Calculated properties

| crystal | space group | system | theory | remark | result | measured |
|---|---|---|---|---|---|---|
| PbSe | Cmcm | on the lattice of PbS | rev-vdW-DF2 | - | conduction-band effective mass 0.16 mₑ | unstrained PbSe (Fm-3m): electron mass = 0.07 m_e (300 K) |
| NiPd2CoSi4 | #6 | - | DFT-r2SCAN | - | volume 13.3 Å³/atom | - |
| La2CoIn8 | P4/mmm | - | DFT-PBEsol | without LO-TO splitting | top zone-centre optical mode 181 cm-1 | - |
| Sn2Si7C | #160 | - | revTPSS | doubtful: it includes the strain energy of another functional's geometry | E_form 0.22 eV atom⁻¹ | - |
| KRuO3 | P21/c | +1% biaxial strain in the (001) plane | DFT (LDA) | doubtful: the k-mesh, or the interpolation on it, may be too coarse | maximum local spin moment 0.140 μ_B | - |
| Ge3C2 | I-4m2 | at 4 GPa | r2SCAN+rVV10 | - | theoretical density 5.873 g/cm³; mean nearest-neighbour distance 2.001 Å; smallest first-neighbour distance of carbon 1.622 Å; distance from carbon to the furthest atom in its first coordination sphere 1.888 Å; relative volume change -9.589 % | - |
| Ti6Si2BC | #12 | biaxial ε∥ = +2%, (001) plane | r2SCAN+rVV10 | - | electronic DOS in a window of about ±0.2 eV centered on the Fermi energy 0.631 states/eV per atom | - |
| AsSeO | I4/mmm | - | PBEsol+D3(BJ) | - | electronic DOS in a window of about ±0.2 eV centered on the Fermi energy 0.116 states/eV per atom | - |
| 15R-zinc sulfide | - | -1.5% axial strain in the [0001] direction | DFT-HSE06 | - | theoretical E_gap 3.37 eV | unstrained ZnS (phase not stated): band gap = 3.68 eV (300 K) |
| CdPt3Mg4 | #123 | - | DFT-HSE06 | doubtful: it includes the strain energy of another functional's geometry | E_form -0.77 eV atom⁻¹ | - |
| CdTl2SiS4 | #121 | keeping the Tl2CdGeS4 lattice | TM | - | reciprocal of the direction-averaged inverse hole effective mass 0.746 mₑ | - |
| SnO (tin monoxide) | #29 | - | rev-vdW-DF2 | - | conduction-band effective mass 0.51 mₑ | - |
| SiO2 (silica) | #182 | -0.8% axial strain in the [0001] direction | DFT-PBEsol | doubtful | reciprocal of the direction-averaged inverse hole effective mass 1.645 mₑ | - |
| PtTi3 | #221 | - | DFT-r2SCAN | - | E_form -0.54 eV atom⁻¹ | - |
| C2F6Hg2O6S2 | #2 | - | HSE06+D3(BJ) | doubtful | reciprocal of the direction-averaged inverse hole effective mass 5.205 mₑ | - |
| CdSr2H6 | #164 | - | DFT-r2SCAN | - | second-order elastic constant C13 27.60 GPa; second-order elastic constant C33 91.26 GPa; second-order elastic constant C44 39.11 GPa; Poisson's ratio (Voigt–Reuss–Hill average) 0.218; polycrystalline longitudinal elastic wave velocity vl 4.675 km/s; shear sound speed (polycrystalline) 2.808 km/s | - |
| Mn2Co2Al7 | C2/m | -1% biaxial strain in the (001) plane | DFT-r2SCAN | - | distance from aluminum to the furthest atom in its first coordination sphere 2.853 Å; strain perpendicular to the (001) plane 0.575 % | - |
| Li10SiP2Se12 | #105 | -0.5% axial strain in the [100] direction | DFT-PBEsol | doubtful | reciprocal of the direction-averaged inverse hole effective mass 1.768 mₑ | - |
| TaAs2 (tantalum diarsenide) | #12 | +3% axial strain in the [010] direction | DFT-r2SCAN | - | energy difference ΔE with respect to the unstrained lattice 9.834 meV/atom; uniaxial normal stress (compression negative) 5.793 GPa | - |
| YS2 | P21/c | - | r2SCANh | - | volume 20.2 Å³/atom | - |
| wurtzite MgS | P63mc | started as wurtzite | DFT-r2SCAN | - | theoretical Eg^dir 4.148 eV | - |
| PdNiSrSi | #160 | - | SevenNet-l3i5 (machine-learned potential) | - | compression modulus 73 GPa | - |
| alpha-tetrathiafulvalene (C6H4S4) | - | at a pressure of 1.5 GPa | r2SCAN+D3(BJ) | - | reciprocal of the direction-averaged inverse hole effective mass 1.733 mₑ | - |
| RhZnF6 | #148 | - | DFT-r2SCAN | - | maximum local spin moment 0.735 μ_B | - |